Computed values

r²SCAN+rVV10 gives an Ir (100)/Ba2MgWO6 (100) junction a shortest distance across of 2.08 Å and an interface dipole of 1.43 eV.
r²SCAN+rVV10 gives a Hf2S (0001)/Mg2Ge (111) junction a shortest distance across of 2.82 Å and an interface dipole of 1.66 eV.
r²SCAN+rVV10 gives Cmcm YSi(010) on P-62m CaAgAs(10-10) a shortest distance across of 2.59 Å and an interface dipole of -1.19 eV.
r²SCAN+rVV10 gives a SrNbO3 (101)/tetragonal ZrO2 (001) junction a shortest distance across of 2.09 Å and an interface dipole of -1.87 eV.
r²SCAN+rVV10 predicts that a BaPd (010)/K2S (110) junction, fit 3 has a shortest distance across of 3.17 Å and an interface dipole of 0.559 eV.
r²SCAN+rVV10 gives a RbAgO (100)/Si (111) junction, fit 2 a shortest distance across of 1.59 Å.
r²SCAN+rVV10 predicts that a Ti (10-10)/trigonal SiO2 (01-11) junction has a shortest distance across of 2.03 Å.
r²SCAN+rVV10 predicts that a Cu (100)/Ba2HfS4 (001) junction has a shortest distance across of 2.40 Å and an interface dipole of 1.68 eV.